We ran PBEsol on GeHf2O6 [C2] (remark: doubtful) and found that its mh* (harmonic average over directions) is 4.068 m₀.
We ran LDA on aluminum telluride (Al2Te3) [R3, no. 146] and found that its mh* (harmonic average over directions) is 0.400 m₀.
We ran SCAN on ZnGa2S4 [I-4] (on the lattice of ZnGa2Se4) (remark: doubtful) and found that its mh* (harmonic average over directions) is 0.560 m₀.
We ran PBEsol on SrMg2N2 [P4mm, no. 99] (under uniaxial strain of -1.5% in the [100] direction, other dimensions fixed) and found that its mh* (harmonic average over directions) is 1.137 m₀, its E_strain is 2.200 meV per atom and its uniaxial normal stress (compression negative) is -2.830 GPa.
We ran LDA on Ga6AlSb7 [Imm2, no. 44] (under an applied pressure of 6 GPa) and found that its mh* (harmonic average over directions) is 0.109 m₀.
We ran PBEsol on Pb2TiSnO6 [P4/mmm, no. 123] and found that its mh* (harmonic average over directions) is 0.468 m₀.
We ran LDA on La2GaAlO6 [C2/m, no. 12] (ε_biax = -1% in the (001) plane) (remark: doubtful) and found that its mh* (harmonic average over directions) is 1.198 m₀.
When MoWO6 [P4mm, no. 99] (ε_biax = +2.4% in the (110) plane) is calculated with PBEsol (remark: doubtful: the cells may differ in a second way, such as a distortion that only some of them made, so their differences needn't come from the stated change), the mh* (harmonic average over directions) is 1.784 m₀ and the E_strain is 16.70 meV per atom.
When YSc6InN8 [C2/m, no. 12] is calculated with PBE, the mh* (harmonic average over directions) is 0.392 m₀.
We ran LDA on In2GaAlO6 [P-6m2, no. 187] and found that its mh* (harmonic average over directions) is 1.835 m₀.
When sodium chromite (NaCrO2) [C2/m, no. 12] (ε_biax = +3% in the (001) plane) is calculated with mBJ, the mh* (harmonic average over directions) is 2.857 m₀ and the maximum local spin moment is 2.729 μB.
We ran PBE on Cs2Sn2Br3I3 [Pmmm, no. 47] and found that its mh* (harmonic average over directions) is 0.057 m₀.